DFT results

## triclinic Cs₆As₂Se₇(1 1 1) surface (P-1, #2)
DD-RSH-CAM, as a correction to r2SCAN+rVV10 results
remark: about 0.8 eV more on a face of like energy
IP (DD-RSH-CAM): 4.11 eV
depth of the DD-RSH-CAM conduction band minimum below the vacuum level: 1.49 eV

## NaV2O4F (Pmmn)
HSE06 results
magnetic moment per atom: 0.00 Bohr magnetons per atom

## Li2LaMg12InS16 (P4/mmm)
r2SCAN results
heat of formation: -1.62 eV per atom

## orthorhombic InCdAsTe (Pmn2₁, #31)
r2SCAN results
volume per atom: 31.6 Å³ per atom

## tetragonal W₂TaB₂(1 0 0) surface (P4/mbm, #127)
r2SCAN results
surface formation energy: 3.05 J m-2

## hexagonal InYTe₂ (P6₃/mmc, #194)
HSE06 results
calculated VBM–CBM gap: 0.51 eV

## rhombohedral Ga₁₃Cs₃As₁₀ (R-3, #148)
r2SCAN results
bulk modulus B0: 52 GPa

## Ti2FeCo3Sn2 (Pn-3m), neutral Fe vacancy
r2SCAN results
M_tot(with vacancy) − M_tot(pristine): -1.48 μB

## rhombohedral TaCaN₂ (R-3m, #166)
r2SCAN+rVV10 results
volume per atom: 11.9 Å³ per atom

## rhombohedral GaYF₆ (R-3, #148)
HSE06 results
calculated VBM–CBM gap: 9.23 eV

## CsNi2SiO3(AsO4) (R-3)
r2SCAN+U+rVV10 results
calculated direct gap Eg^dir: 3.74 eV

## trigonal SnTiZr₁₉Sb₁₂N₃ (P312, #149)
r2SCAN results
magnetic moment per atom: 0.00 Bohr magnetons per atom

## triclinic Al₅Ag₃S₉ (P1, #1)
r2SCAN+rVV10 results
heat of formation: -0.95 eV per atom

## monoclinic AlGaZn₄As₂Se₄ (Pm, #6)
r2SCAN results
hydrogenic acceptor binding energy: 95.3 meV
effective Bohr radius of a hydrogenic acceptor: 6.4 angstrom
ionisation energy of a hydrogen-like donor: 15.6 meV
effective Bohr radius of a hydrogenic donor: 44.8 angstrom
ε_static (point-charge screening): 10.3

## orthorhombic Nb₃Sc₂Si₄ (Cmcm, #63)
r2SCAN results
magnetic moment per atom: 0.00 Bohr magnetons per atom

## rhombohedral Sn₆Cu₇ (R32, #155)
r2SCAN results
bulk modulus B0: 94 GPa